Computed values

| formula | space group | case | theory | remark | result |
|---|---|---|---|---|---|
| Pd4Au4Ag | I4/mmm | (100) surface, 16.9 Å film | PBEsol | - | electronic density of states near the Fermi level (within about 0.2 eV) 0.749 states/eV per atom |
| Fe2PtNi | No. 119 | - | vdW-DF2 | - | electronic density of states near the Fermi level (within about 0.2 eV) 0.892 states/eV per atom; average Fermi velocity 3.004 10⁵ m/s; DOS spin polarization near EF -65.68 %; maximum local spin moment 2.737 μB |
| Ru2ZnAl3 | No. 123 | - | PBEsol | - | electronic density of states near the Fermi level (within about 0.2 eV) 0.275 states/eV per atom |
| AuAg | P-6m2 | (11-20) surface, 8.6 Å film | r2SCAN+rVV10 | - | electronic density of states near the Fermi level (within about 0.2 eV) 0.331 states/eV per atom |
| ordered Zr0.8Ti0.2C | No. 139 | (110) facet, film thickness 4.6 Å | HSE06 | - | electronic density of states near the Fermi level (within about 0.2 eV) 0.048 states/eV per atom |
| CaY2Zn2 | No. 127 | - | PBEsol | - | electronic density of states near the Fermi level (within about 0.2 eV) 1.221 states/eV per atom; G_Hill 18.04 GPa; Young's modulus (Voigt–Reuss–Hill average) 48.05 GPa; elastic stiffness c11 70.37 GPa; elastic stiffness c12 42.58 GPa; elastic stiffness c13 36.66 GPa |
| Ag5Se | P-62m | - | AM05 | - | electronic density of states near the Fermi level (within about 0.2 eV) 0.154 states/eV per atom |
| Y2CoZn | No. 225 | (110) facet, film thickness 12.0 Å | SCAN+rVV10 | - | electronic density of states near the Fermi level (within about 0.2 eV) 0.836 states/eV per atom |
| ScCuIn | No. 194 | - | LDA | - | electronic density of states near the Fermi level (within about 0.2 eV) 0.786 states/eV per atom |
| MoRh2Zn | P4/mmm | (110) surface, 5.9 Å film | PBEsol | - | electronic density of states near the Fermi level (within about 0.2 eV) 1.072 states/eV per atom |
| CrPd3Cu3 | - | (0001) film, about 11 Å thick (on the ordered crystal's own axes), with V for the outermost Cr | PBEsol | - | electronic density of states near the Fermi level (within about 0.2 eV) 0.929 states/eV per atom; DOS spin polarization near EF 48.72 %; maximum local spin moment 2.957 μB |
| SrPd4Si2 | No. 136 | (001) facet, film thickness 9.4 Å | mTASK | doubtful | electronic density of states near the Fermi level (within about 0.2 eV) 0.516 states/eV per atom |
| Ca5RhPd4 | No. 123 | - | MVS | - | electronic density of states near the Fermi level (within about 0.2 eV) 0.381 states/eV per atom |
| YCo2In | No. 51 | (001) facet, film thickness 7.1 Å | r2SCAN | - | electronic density of states near the Fermi level (within about 0.2 eV) 0.654 states/eV per atom; DOS spin polarization near EF -5.80 %; maximum local spin moment 1.881 μB |
| Li2ZnSi | No. 194 | - | MS-PBEl | - | electronic density of states near the Fermi level (within about 0.2 eV) 0.087 states/eV per atom |
| Mg3ZnIn | C2/m | - | PBEsol+D3(BJ) | doubtful | electronic density of states near the Fermi level (within about 0.2 eV) 0.344 states/eV per atom |
| SrCa2Zn3 | No. 123 | - | HSE06 | - | electronic density of states near the Fermi level (within about 0.2 eV) 0.616 states/eV per atom |
| Ca2LaZn3 | No. 123 | - | r2SCAN+SOC | - | electronic density of states near the Fermi level (within about 0.2 eV) 0.756 states/eV per atom |
| SrCd2 | No. 74 | (110) facet, film thickness 8.5 Å | SOGGA | - | electronic density of states near the Fermi level (within about 0.2 eV) 0.726 states/eV per atom |
| TaV5C6 | No. 12 | (010) facet, film thickness 13.3 Å | r2SCAN | - | electronic density of states near the Fermi level (within about 0.2 eV) 0.512 states/eV per atom |
| BaPtZn | No. 194 | (11-20) facet, film thickness 6.6 Å | optB88-vdW | - | electronic density of states near the Fermi level (within about 0.2 eV) 0.440 states/eV per atom |
| LaCo2As2 | I4/mmm | (101) surface, 7.5 Å film | WC | - | electronic density of states near the Fermi level (within about 0.2 eV) 0.758 states/eV per atom; maximum local spin moment 0.006 μB |
| Pd6InBi2 | No. 189 | - | r2SCAN | - | electronic density of states near the Fermi level (within about 0.2 eV) 0.188 states/eV per atom |
| Mg4Sc5Al | P4/mmm | (110) surface, 9.9 Å film | HSE06 | - | electronic density of states near the Fermi level (within about 0.2 eV) 0.927 states/eV per atom |
| Fe2Al3 | No. 139 | (001) facet, film thickness 21.4 Å | LDA | - | electronic density of states near the Fermi level (within about 0.2 eV) 0.858 states/eV per atom; maximum local spin moment 0.000 μB |
| kullerudite (NiSe2) | - | (100) facet, film thickness 4.8 Å | r2SCAN+rVV10 | - | electronic density of states near the Fermi level (within about 0.2 eV) 0.920 states/eV per atom |
| Ti2Nb3Ru5 | No. 12 | (100) facet, film thickness 12.9 Å | HSEsol | - | electronic density of states near the Fermi level (within about 0.2 eV) 0.520 states/eV per atom |
| CaAu2GaGe | P4/nmm | (100) surface, 8.6 Å film | r2SCAN+SOC | doubtful | electronic density of states near the Fermi level (within about 0.2 eV) 0.492 states/eV per atom |
| Ti6C3N2 | No. 12 | (110) facet, film thickness 4.3 Å | PBEsol | - | electronic density of states near the Fermi level (within about 0.2 eV) 0.629 states/eV per atom |
| MnCoTe2 | No. 115 | - | TM | - | electronic density of states near the Fermi level (within about 0.2 eV) 0.981 states/eV per atom; average Fermi velocity 2.903 10⁵ m/s; DOS spin polarization near EF 2.34 %; maximum local spin moment 3.303 μB |
| Sc2W2C3 | No. 12 | (001) facet, film thickness 10.3 Å | vdW-DF3-opt1 | - | electronic density of states near the Fermi level (within about 0.2 eV) 0.656 states/eV per atom |
| Rb | No. 139 | (001) facet, film thickness 10.7 Å | WC | doubtful | electronic density of states near the Fermi level (within about 0.2 eV) 0.988 states/eV per atom |